Relaxed structures from a DFT study of As on Se's site at the Se core of the 30° Shockley partial in ZnSe (F-43m)

They can include metastable forms and reference structures, such as a clean host or a free molecule. Learned potentials proposed many of the starting structures, and made any amorphous part.

Carriers that the clean core traps (288 Se and 288 Zn atoms, charge +1, net moment 1 μB), relaxed in r2SCAN:
576
Lattice="21.4935 -19.6491 0.9503 20.2659 19.6491 -1.1305 0 0 16.0278" pbc="T T T"
Zn 27.234 10.25 -0.515
Se 27.23 12.68 -0.471
Se 15.673 6.091 -0.39
Se 22.659 6.131 -0.351
Zn 17.988 6.915 -0.351
Zn 24.951 6.973 -0.411
Se 17.982 9.374 -0.381
Se 24.933 9.411 -0.426
Zn 13.33 10.177 -0.446
Zn 20.297 10.203 -0.376
Se 13.358 12.652 -0.439
Se 20.315 12.658 -0.352
Zn 15.689 13.456 -0.364
Zn 22.63 13.495 -0.38
Zn 22.719 3.686 -0.271
Se 22.673 15.945 -0.31
Zn 18.079 16.754 -0.267
Se 25.248 -0.423 -0.072
Zn 20.62 0.406 -0.089
Zn 27.492 0.465 -0.094
Zn 13.672 0.367 -0.014
Se 23.122 -3.682 0.094
Zn 18.46 -2.874 0.093
Zn 25.429 -2.88 0.12
Se 16.173 -3.707 0.165
Se 30.207 -3.627 0.23
Se 13.929 -6.995 0.348
Zn 30.189 -6.13 0.319
Zn 11.578 -2.985 0.432
Zn 9.283 -6.177 0.56
Se 9.273 -3.757 0.645
Zn 32.559 -2.918 0.573
Se 37.236 -3.727 0.661
Se 11.558 -0.59 0.67
Zn 4.727 -2.858 0.768
Se 39.695 -0.433 0.807
Se 4.832 -0.408 0.88
Se 32.772 -0.422 0.857
Zn 9.334 0.364 0.949
Zn 37.417 0.409 0.858
Zn 2.556 0.428 0.954
Se 37.582 2.857 1.061
Zn 5.108 3.681 1.182
Zn 33.082 3.79 1.205
Se 9.789 2.801 1.282
Se 33.065 6.204 1.277
Zn 30.744 0.667 1.402
Zn 7.508 6.909 1.367
Se 30.753 3.032 1.453
Zn 12.162 3.544 1.549
Se 12.159 6.042 1.514
Zn 28.408 7.024 1.462
Se 28.403 9.447 1.477
Zn 26.086 13.509 1.547
Se 26.127 6.158 1.589
Zn 14.477 6.88 1.601
Se 14.492 9.355 1.565
Se 21.464 9.394 1.626
Zn 16.812 10.177 1.62
Zn 23.77 10.228 1.585
Se 16.841 12.642 1.639
Se 23.776 12.671 1.615
Se 16.946 2.841 1.707
Se 23.896 2.858 1.742
Zn 19.245 3.668 1.737
Zn 26.158 3.724 1.662
Se 19.179 6.119 1.658
Zn 21.484 6.945 1.651
Zn 19.163 13.471 1.657
Se 19.216 15.929 1.728
Zn 21.541 16.775 1.706
Se 21.79 -0.42 1.933
Se 28.709 -0.408 1.935
Zn 17.197 0.398 1.925
Zn 24.068 0.415 1.915
Se 14.941 -0.452 1.977
Se 24.248 -16.768 2.1
Zn 19.639 -15.948 2.134
Se 19.637 -3.687 2.105
Se 26.641 -3.671 2.144
Zn 21.935 -2.871 2.086
Se 19.7 -13.498 2.21
Se 26.655 -13.503 2.208
Zn 22.022 -12.672 2.185
Se 22.041 -10.215 2.21
Zn 24.361 -9.404 2.22
Se 17.39 -6.957 2.243
Se 24.355 -6.941 2.189
Zn 19.695 -6.137 2.186
Zn 26.674 -6.145 2.231
Zn 15.012 -2.896 2.175
Zn 28.964 -2.895 2.189
Zn 15.124 -12.655 2.298
Se 29.016 -10.255 2.3
Se 15.107 -10.225 2.34
Zn 17.417 -9.4 2.257
Se 31.355 -6.956 2.342
Zn 31.337 -9.445 2.389
Zn 12.776 -6.239 2.38
Se 12.77 -3.829 2.378
Zn 10.455 -9.407 2.494
Se 10.446 -6.984 2.547
Zn 33.692 -6.186 2.51
Se 33.738 -3.704 2.579
Zn 8.14 -2.817 2.644
Zn 36.092 -2.909 2.668
Se 5.841 -3.706 2.753
Se 36.238 -0.441 2.848
Zn 40.863 0.415 2.819
Se 1.388 -0.415 2.946
Se 8.262 -0.441 2.921
Zn 6.032 0.376 2.898
Zn 33.994 0.457 2.883
Zn 36.477 3.708 3.077
Se 6.256 2.847 3.181
Se 34.15 2.883 3.187
Zn 8.64 3.534 3.315
Zn 31.909 7.017 3.299
Se 8.666 6.046 3.372
Zn 29.553 3.824 3.473
Se 29.587 6.232 3.453
Zn 10.986 6.878 3.497
Se 11.004 9.366 3.454
Zn 27.237 10.256 3.493
Se 27.237 12.686 3.535
Se 13.427 2.793 3.598
Se 15.683 6.099 3.615
Zn 24.953 6.975 3.597
Se 17.986 9.379 3.626
Se 24.936 9.414 3.581
Zn 13.328 10.174 3.559
Zn 20.3 10.206 3.631
Se 13.357 12.65 3.567
Zn 15.688 13.456 3.642
Zn 22.63 13.496 3.627
Se 27.333 2.89 3.671
Zn 15.731 3.637 3.685
Zn 22.722 3.688 3.736
Se 22.661 6.133 3.656
Zn 17.996 6.92 3.655
Se 20.316 12.66 3.656
Se 22.67 15.946 3.699
Zn 18.079 16.755 3.739
Se 20.436 2.854 3.755
Se 11.537 -0.585 3.924
Se 25.249 -0.421 3.938
Zn 20.625 0.41 3.927
Zn 27.493 0.466 3.914
Se 18.348 -0.423 3.95
Zn 13.743 0.347 3.952
Se 20.768 -16.78 4.128
Zn 23.099 -15.946 4.106
Se 23.123 -3.681 4.103
Zn 18.468 -2.871 4.105
Zn 25.43 -2.879 4.127
Se 23.169 -13.489 4.183
Zn 18.564 -12.67 4.222
Zn 25.498 -12.678 4.204
Se 25.526 -10.212 4.226
Zn 20.882 -9.402 4.215
Se 20.865 -6.948 4.192
Se 27.864 -6.937 4.247
Zn 23.176 -6.139 4.185
Se 16.182 -3.703 4.183
Se 30.207 -3.626 4.236
Se 16.247 -13.501 4.29
Se 18.568 -10.222 4.255
Zn 27.855 -9.417 4.285
Zn 16.227 -6.145 4.254
Zn 30.189 -6.13 4.325
Zn 13.952 -9.43 4.364
Se 13.938 -7.004 4.382
Zn 11.587 -2.957 4.359
Se 11.626 -10.209 4.481
Zn 9.285 -6.144 4.566
Se 9.271 -3.724 4.631
Zn 32.559 -2.918 4.58
Se 37.236 -3.727 4.668
Zn 4.723 -2.856 4.771
Se 39.697 -0.432 4.813
Se 4.811 -0.404 4.889
Se 32.772 -0.422 4.865
Zn 37.418 0.409 4.865
Zn 2.54 0.43 4.962
Se 37.582 2.857 5.069
Zn 5.097 3.695 5.167
Zn 33.082 3.79 5.213
Se 33.066 6.205 5.285
Zn 7.503 6.924 5.341
Zn 30.745 0.668 5.411
Se 9.889 2.786 5.371
Se 30.753 3.032 5.461
Se 12.182 6.083 5.521
Zn 28.41 7.03 5.47
Se 28.407 9.455 5.484
Zn 26.092 13.516 5.55
Zn 12.213 3.606 5.561
Se 26.13 6.161 5.597
Zn 14.5 6.902 5.606
Se 14.5 9.372 5.572
Se 21.468 9.398 5.633
Zn 16.82 10.187 5.626
Zn 23.774 10.233 5.591
Se 16.844 12.65 5.646
Se 23.781 12.678 5.621
Zn 10.165 0.325 5.683
Se 16.948 2.848 5.715
Se 23.897 2.86 5.749
Zn 19.248 3.67 5.744
Zn 26.159 3.727 5.669
Se 19.183 6.122 5.666
Zn 21.487 6.948 5.658
Zn 19.166 13.476 5.664
Se 19.216 15.933 5.735
Zn 21.54 16.778 5.714
Se 21.793 -0.419 5.947
Se 28.71 -0.407 5.943
Zn 17.165 0.404 5.931
Zn 24.07 0.418 5.925
Se 14.894 -0.434 5.991
Se 24.242 -16.765 6.105
Zn 19.638 -15.948 6.139
Se 19.64 -3.686 6.118
Zn 21.938 -2.87 6.096
Se 19.7 -13.497 6.217
Se 26.651 -13.491 6.207
Zn 22.022 -12.671 6.19
Se 22.041 -10.214 6.218
Zn 24.361 -9.403 6.224
Se 24.356 -6.94 6.196
Zn 19.698 -6.136 6.196
Zn 26.674 -6.144 6.236
Se 26.641 -3.67 6.152
Zn 15.003 -2.878 6.176
Zn 28.964 -2.894 6.196
Zn 15.126 -12.658 6.31
Se 29.015 -10.245 6.296
Zn 17.42 -9.398 6.267
Se 17.394 -6.955 6.256
Se 31.357 -6.954 6.347
Se 15.112 -10.228 6.358
Zn 31.34 -9.444 6.392
Zn 12.763 -6.175 6.381
Se 12.736 -3.75 6.356
Zn 10.459 -9.393 6.498
Se 10.448 -6.966 6.549
Zn 33.693 -6.185 6.516
Se 33.739 -3.704 6.585
Zn 8.165 -2.862 6.669
Zn 36.094 -2.909 6.675
Se 5.848 -3.695 6.756
Zn 40.858 0.416 6.828
Se 8.199 -0.431 6.917
Se 36.24 -0.441 6.855
Zn 5.964 0.462 6.881
Zn 33.997 0.458 6.89
Se 1.382 -0.412 6.958
Zn 36.478 3.709 7.086
Se 6.265 2.897 7.173
Se 34.152 2.884 7.194
Zn 8.654 3.641 7.308
Zn 31.91 7.023 7.305
Se 8.661 6.115 7.362
Zn 29.554 3.827 7.48
Se 29.589 6.235 7.46
Zn 10.998 6.896 7.506
Se 11.008 9.38 7.463
Zn 27.24 10.263 7.499
Se 27.241 12.696 7.541
Se 13.444 2.831 7.613
Se 15.69 6.113 7.625
Zn 24.955 6.979 7.604
Se 17.99 9.386 7.633
Se 24.939 9.418 7.588
Zn 13.333 10.181 7.568
Zn 20.304 10.211 7.639
Se 13.36 12.656 7.575
Zn 22.635 13.501 7.633
Se 27.333 2.891 7.678
Zn 15.752 3.655 7.702
Zn 22.721 3.689 7.744
Se 22.663 6.135 7.664
Zn 18.003 6.928 7.664
Se 20.32 12.665 7.662
Zn 15.691 13.459 7.65
Se 22.676 15.952 7.705
Zn 18.081 16.756 7.748
Se 20.435 2.855 7.763
Se 11.462 -0.47 7.862
Se 25.249 -0.42 7.947
Zn 20.612 0.41 7.932
Zn 27.493 0.467 7.922
Se 18.331 -0.419 7.952
Zn 13.702 0.397 7.977
Se 20.766 -16.78 8.134
Zn 23.096 -15.943 8.11
Se 23.123 -3.68 8.113
Zn 18.458 -2.867 8.11
Zn 25.431 -2.878 8.135
Se 23.169 -13.487 8.189
Zn 18.566 -12.669 8.231
Zn 25.498 -12.673 8.208
Se 25.527 -10.209 8.231
Zn 20.884 -9.401 8.224
Se 20.866 -6.948 8.202
Zn 23.177 -6.139 8.194
Se 16.169 -3.692 8.186
Se 30.208 -3.625 8.243
Se 16.248 -13.5 8.301
Se 18.57 -10.221 8.265
Zn 27.855 -9.414 8.287
Se 27.865 -6.935 8.252
Zn 16.223 -6.135 8.258
Zn 30.19 -6.128 8.331
Zn 11.557 -2.86 8.344
Zn 13.947 -9.407 8.366
Se 13.927 -6.976 8.375
Se 11.627 -10.202 8.485
Zn 9.293 -6.144 8.573
Zn 32.56 -2.917 8.587
Se 9.279 -3.716 8.655
Se 37.238 -3.724 8.676
Zn 4.728 -2.846 8.774
Se 39.699 -0.431 8.824
Se 4.819 -0.391 8.89
Se 32.773 -0.421 8.871
Zn 37.419 0.408 8.873
Zn 9.463 0.348 9.006
Zn 2.541 0.433 8.97
Se 37.584 2.856 9.076
Zn 5.091 3.703 9.172
Zn 33.084 3.793 9.219
Se 9.807 2.806 9.328
Se 33.066 6.209 9.29
Zn 30.746 0.67 9.417
Zn 7.495 6.944 9.351
Se 30.754 3.035 9.467
Se 12.163 6.059 9.529
Zn 28.41 7.032 9.476
Se 28.408 9.456 9.49
Zn 12.174 3.564 9.564
Se 26.129 6.162 9.604
Zn 14.484 6.89 9.614
Se 14.495 9.364 9.579
Se 21.469 9.398 9.64
Zn 16.816 10.183 9.633
Zn 23.775 10.234 9.598
Se 23.782 12.68 9.627
Zn 26.092 13.519 9.556
Se 16.95 2.849 9.728
Zn 26.157 3.727 9.676
Se 19.184 6.123 9.675
Zn 21.487 6.949 9.666
Se 16.844 12.648 9.653
Zn 19.167 13.475 9.671
Se 19.22 15.933 9.743
Zn 21.545 16.778 9.722
Se 23.895 2.859 9.757
Zn 19.249 3.67 9.754
Se 28.712 -0.407 9.95
Zn 17.141 0.399 9.934
Zn 24.062 0.416 9.932
Se 14.866 -0.423 9.994
Se 21.782 -0.419 9.953
Se 24.24 -16.762 10.109
Zn 19.64 -15.949 10.147
Se 19.63 -3.683 10.124
Zn 21.931 -2.87 10.103
Se 19.703 -13.498 10.224
Se 26.649 -13.484 10.214
Zn 22.024 -12.671 10.198
Se 22.045 -10.216 10.225
Zn 24.364 -9.404 10.233
Se 24.358 -6.941 10.204
Zn 19.693 -6.133 10.202
Zn 26.677 -6.144 10.243
Se 26.643 -3.67 10.159
Zn 14.977 -2.868 10.176
Zn 28.966 -2.894 10.203
Zn 15.124 -12.646 10.315
Se 29.013 -10.229 10.303
Zn 17.417 -9.392 10.273
Se 17.387 -6.949 10.261
Se 12.706 -3.716 10.342
Se 15.106 -10.213 10.361
Zn 31.34 -9.437 10.4
Se 31.357 -6.949 10.355
Zn 12.757 -6.139 10.374
Zn 10.46 -9.391 10.504
Zn 33.694 -6.182 10.524
Se 10.45 -6.965 10.555
Se 33.74 -3.701 10.593
Zn 8.164 -2.854 10.691
Zn 36.094 -2.908 10.683
Se 5.848 -3.689 10.763
Zn 40.866 0.415 10.838
Se 8.21 -0.419 10.922
Se 36.239 -0.44 10.863
Zn 5.962 0.439 10.909
Zn 33.996 0.459 10.896
Se 1.393 -0.412 10.971
Zn 36.478 3.709 11.091
Se 6.239 2.887 11.181
Se 34.152 2.885 11.2
Zn 8.611 3.647 11.294
Zn 31.911 7.024 11.311
Se 8.65 6.121 11.364
Zn 29.554 3.828 11.486
Se 29.589 6.236 11.466
Zn 10.991 6.894 11.51
Se 11.006 9.378 11.469
Zn 27.236 10.257 11.506
Se 27.235 12.689 11.547
Se 13.425 2.815 11.613
Se 15.682 6.107 11.631
Zn 24.952 6.975 11.611
Se 17.987 9.382 11.64
Se 24.936 9.415 11.595
Zn 13.332 10.179 11.575
Zn 20.301 10.208 11.645
Se 13.359 12.654 11.582
Zn 22.635 13.499 11.641
Se 27.333 2.891 11.684
Zn 15.731 3.647 11.704
Se 22.66 6.132 11.672
Zn 17.997 6.924 11.669
Se 20.319 12.662 11.669
Zn 15.69 13.458 11.657
Se 22.679 15.95 11.713
Se 20.431 2.852 11.773
Zn 22.718 3.686 11.752
Zn 18.081 16.756 11.754
Se 25.249 -0.423 11.95
Zn 20.595 0.405 11.939
Zn 27.493 0.467 11.927
Se 11.495 -0.546 11.954
Se 18.308 -0.418 11.962
Zn 13.667 0.377 12.003
Se 20.769 -16.78 12.142
Zn 23.098 -15.944 12.12
Se 23.123 -3.682 12.116
Zn 18.444 -2.866 12.117
Zn 25.431 -2.88 12.142
Se 23.17 -13.488 12.198
Zn 18.567 -12.669 12.236
Zn 25.499 -12.675 12.221
Se 25.528 -10.21 12.241
Zn 20.885 -9.402 12.229
Se 20.867 -6.949 12.205
Zn 23.178 -6.141 12.2
Se 16.15 -3.686 12.189
Se 16.249 -13.499 12.302
Se 18.571 -10.222 12.267
Zn 27.854 -9.409 12.299
Se 27.865 -6.932 12.261
Zn 16.214 -6.129 12.264
Zn 30.19 -6.127 12.34
Se 30.208 -3.624 12.25
Zn 13.942 -9.389 12.37
Se 13.912 -6.955 12.378
Zn 11.569 -2.872 12.401
Se 11.627 -10.201 12.49
Zn 9.286 -6.159 12.577
Zn 32.56 -2.917 12.594
Se 9.282 -3.735 12.658
Se 37.238 -3.725 12.682
Zn 4.732 -2.854 12.788
Se 39.698 -0.432 12.829
Se 4.833 -0.399 12.921
Se 32.772 -0.42 12.878
Zn 9.548 0.399 12.938
Zn 37.418 0.409 12.879
Zn 2.552 0.43 12.989
Se 37.584 2.857 13.082
Zn 5.089 3.695 13.191
Zn 33.082 3.791 13.225
Se 9.797 2.839 13.311
Se 33.065 6.206 13.296
Zn 30.745 0.668 13.423
Zn 7.493 6.943 13.362
Se 30.753 3.033 13.473
Se 12.162 6.063 13.534
Zn 28.409 7.028 13.483
Se 28.406 9.452 13.497
Zn 12.165 3.573 13.553
Se 26.128 6.159 13.61
Zn 14.483 6.888 13.621
Se 14.494 9.361 13.587
Se 21.465 9.395 13.647
Zn 16.815 10.181 13.64
Zn 23.772 10.232 13.605
Se 23.782 12.678 13.635
Zn 26.094 13.517 13.566
Se 16.937 2.841 13.732
Zn 26.158 3.725 13.682
Se 19.177 6.117 13.681
Zn 21.482 6.945 13.672
Se 16.843 12.645 13.66
Zn 19.165 13.473 13.678
Se 19.217 15.93 13.749
Zn 21.541 16.775 13.728
Se 23.896 2.857 13.763
Zn 19.239 3.664 13.761
Se 21.788 -0.422 13.949
Zn 24.065 0.415 13.934
Se 14.851 -0.438 14.026
Se 28.71 -0.408 13.956
Zn 17.131 0.394 13.959
Se 24.239 -16.765 14.12
Se 19.632 -3.687 14.121
Zn 21.931 -2.872 14.105
Zn 19.641 -15.948 14.155
Se 19.703 -13.498 14.231
Se 26.649 -13.492 14.226
Zn 22.025 -12.672 14.207
Se 22.044 -10.216 14.232
Zn 24.364 -9.406 14.243
Se 24.357 -6.943 14.212
Zn 19.693 -6.136 14.204
Se 26.642 -3.672 14.166
Zn 14.985 -2.88 14.201
Zn 28.964 -2.895 14.211
Zn 15.124 -12.651 14.316
Se 29.012 -10.231 14.313
Zn 17.418 -9.397 14.275
Se 17.388 -6.954 14.258
Zn 26.676 -6.147 14.255
Se 15.107 -10.22 14.354
Zn 31.34 -9.44 14.409
Se 31.357 -6.952 14.363
Zn 12.752 -6.153 14.402
Se 12.707 -3.722 14.397
Zn 10.46 -9.4 14.511
Zn 33.694 -6.184 14.531
Se 10.446 -6.975 14.562
Se 33.739 -3.703 14.6
Zn 8.186 -2.878 14.692
Zn 36.093 -2.908 14.689
Se 5.86 -3.691 14.774
Zn 40.861 0.416 14.844
Se 8.302 -0.428 14.861
Se 36.239 -0.441 14.869
Zn 6.022 0.419 14.929
Zn 33.995 0.458 14.904
Se 1.385 -0.415 14.975
Zn 36.477 3.71 15.097
Se 6.252 2.873 15.191
Se 34.151 2.884 15.207
Zn 8.615 3.65 15.306
Zn 31.908 7.017 15.319
Se 8.652 6.12 15.375
Zn 29.553 3.824 15.493
Se 29.587 6.231 15.473
Zn 10.993 6.888 15.522
Se 11.006 9.374 15.478
Se 13.4 2.792 15.613
Se 27.332 2.889 15.691
Zn 15.718 3.628 15.71
Se 20.433 2.851 15.776
Se 18.342 -0.427 15.956
Zn 23.1 -15.946 16.133
Se 20.769 -16.78 16.15
Se 23.171 -13.489 16.207
Zn 18.564 -12.669 16.242
Zn 25.502 -12.68 16.234
Zn 20.882 -9.402 16.236
Se 20.864 -6.949 16.211
Zn 23.175 -6.14 16.206
Se 16.246 -13.499 16.308
Se 18.568 -10.222 16.274
Se 25.528 -10.215 16.251
Zn 27.857 -9.422 16.315
Se 27.865 -6.941 16.271
Zn 16.224 -6.148 16.269
Zn 13.948 -9.422 16.371
Se 11.625 -10.209 16.499
